Calculated properties

P42/nmc-phase ZrO2 (tetragonal), clamped to the polar phase's (111) plane at +1% biaxial strain, in its own lowest orientation by DFT-LDA (remark: not checked against measurements) -> shortest axis of the pseudocubic unit cell 5.048 angstrom, intermediate pseudocubic lattice parameter 5.050 angstrom, maximum pseudocubic lattice parameter 5.150 angstrom
t-phase ZrO2 (P42/nmc) with 3.12% Ca (cation-site basis) and 1.56% compensating O vacancies (O-site basis), clamped to the polar phase's (001) plane at 0% biaxial strain, in its own lowest orientation, one quasi-random Zr31CaO63 cell by r2SCAN+rVV10 (remark: not checked against measurements) -> shortest axis of the pseudocubic unit cell 5.065 angstrom, intermediate pseudocubic lattice parameter 5.085 angstrom, maximum pseudocubic lattice parameter 5.273 angstrom
O-deficient, Gd-doped monoclinic HfO2 (P21/c), 6.25% of cation sites holding Gd and 1.56% of O sites empty for charge neutrality, clamped to the polar phase's (001) plane at +2% biaxial strain, in its own lowest orientation, one quasi-random Hf30Gd2O63 cell by DFT-LDA (remark: not checked against measurements) -> shortest axis of the pseudocubic unit cell 5.095 angstrom, intermediate pseudocubic lattice parameter 5.107 angstrom, maximum pseudocubic lattice parameter 5.303 angstrom
monoclinic (P21/c) Hf0.5Zr0.5O2 with Ca on 6.25% of the cation sites and compensating vacancies on 3.12% of the O sites, clamped to the polar phase's (001) plane at 0% biaxial strain, in its own lowest orientation, one quasi-random Hf15Zr15Ca2O62 cell by GGA-PBEsol (remark: not checked against measurements) -> shortest axis of the pseudocubic unit cell 5.039 angstrom, intermediate pseudocubic lattice parameter 5.249 angstrom, maximum pseudocubic lattice parameter 5.296 angstrom
tetragonal (P42/nmc) Hf0.25Zr0.75O2 with Ce on 3.12% of the cation sites, stress-free, one quasi-random Zr24Hf7CeO64 cell by DFT-LDA -> shortest axis of the pseudocubic unit cell 5.036 angstrom, intermediate pseudocubic lattice parameter 5.037 angstrom, maximum pseudocubic lattice parameter 5.116 angstrom
Si-doped tetragonal ZrO2 (P42/nmc) with 6.25% of the cation sites substituted, clamped to the polar phase's (111) plane at -2% biaxial strain, in its own lowest orientation, one quasi-random Zr30Si2O64 cell by GGA-PBEsol (remark: not checked against measurements) -> shortest axis of the pseudocubic unit cell 5.042 angstrom, intermediate pseudocubic lattice parameter 5.042 angstrom, maximum pseudocubic lattice parameter 5.224 angstrom
Lu/Nb-codoped Hf0.5Zr0.5O2 in the antipolar Pbca phase, 12.5 cation% Lu and 12.5 cation% Nb, stress-free, one quasi-random Hf12Zr12Lu4Nb4O64 cell by r²SCAN (remark: not checked against measurements) -> shortest axis of the pseudocubic unit cell 5.026 angstrom, intermediate pseudocubic lattice parameter 5.088 angstrom, maximum pseudocubic lattice parameter 5.248 angstrom
monoclinic (P21/c) ZrO2 with Mg on 3.12% of the cation sites and Nb on 6.25% of the cation sites, stress-free, one quasi-random Zr29Nb2MgO64 cell by r²SCAN (remark: not checked against measurements) -> shortest axis of the pseudocubic unit cell 5.137 angstrom, intermediate pseudocubic lattice parameter 5.207 angstrom, maximum pseudocubic lattice parameter 5.323 angstrom
ZrO2 with the monoclinic P21/c structure and 6.25% cationic substitution by Ge, clamped to the polar phase's (001) plane at 0% biaxial strain, in its own lowest orientation, one quasi-random Zr30Ge2O64 cell by r²SCAN (remark: not checked against measurements) -> shortest axis of the pseudocubic unit cell 5.053 angstrom, intermediate pseudocubic lattice parameter 5.304 angstrom, maximum pseudocubic lattice parameter 5.318 angstrom
tetragonal (P42/nmc) HfO2 co-doped with La on 3.12% and Al on 3.12% of the cation sites, with compensating vacancies on 1.56% of the O sites, stress-free, one quasi-random Hf30LaAlO63 cell by r²SCAN (remark: not checked against measurements; the tetragonal cell is distorted, and is tetragonal only on average) -> shortest axis of the pseudocubic unit cell 5.085 angstrom, intermediate pseudocubic lattice parameter 5.110 angstrom, maximum pseudocubic lattice parameter 5.123 angstrom
monoclinic (P21/c) Hf0.5Zr0.5O2 with Bi on 18.8% of the cation sites and compensating vacancies on 4.69% of the O sites, stress-free, one quasi-random Hf13Zr13Bi6O61 cell by r²SCAN (remark: not checked against measurements) -> shortest axis of the pseudocubic unit cell 5.215 angstrom, intermediate pseudocubic lattice parameter 5.247 angstrom, maximum pseudocubic lattice parameter 5.424 angstrom
polar orthorhombic (Pca21) Hf0.5Zr0.5O2 with Ti on 6.25% of the cation sites, clamped to the polar phase's (001) plane at +2% biaxial strain, in its own lowest orientation, one quasi-random Hf15Zr15Ti2O64 cell by r²SCAN (remark: not checked against measurements) -> shortest axis of the pseudocubic unit cell 4.988 angstrom, intermediate pseudocubic lattice parameter 5.131 angstrom, maximum pseudocubic lattice parameter 5.370 angstrom